Formula  System  Functional  Remark  Result
initially bare NbN(100) after replacing 2.6 N per nm² with O  in-plane supercell area: 0.78 nm2  r2SCAN+rVV10  a rebuilt layer, which a real surface needn't reach; from a provisional projection  average ICOHP of the O-Nb bonds for added O coordinated to 1 Nb -11.88 eV; ICOBI_avg (O–Nb) for added O with 1 O–Nb bonds 1.97
clean Nb(110) surface after uptake of 3.3 O atoms/nm²  in-plane supercell area: 0.92 nm2  r2SCAN+rVV10  from a provisional projection  average ICOHP of the O-Nb bonds for added O coordinated to 3 Nb -4.47 eV; ICOBI_avg (O–Nb) for added O with 3 O–Nb bonds 0.60